- CIN (#160), P = 4 GPa: rVV10 lowest zone-centre optic mode frequency (negative when imaginary) 174.8 1/cm
- Zr3Hf2NbN6 (#156): PBEsol lowest zone-centre optic mode frequency (negative when imaginary) 79.20 1/cm
- Hf2MoAu (#123): LDA lowest zone-centre optic mode frequency (negative when imaginary) 85.19 1/cm
- Sr2AlBiO6 (#87): HSE06 lowest zone-centre optic mode frequency (negative when imaginary) -32.48 1/cm